Calculations on Sn3Si7 (R3m) (-3% biaxial strain in the (0001) plane) with GGA-PBEsol yield a calculated energy band gap of 0.00 eV.
With GGA-PBEsol, we obtain for SnHf2O6 (C222) a calculated energy band gap of 3.68 eV.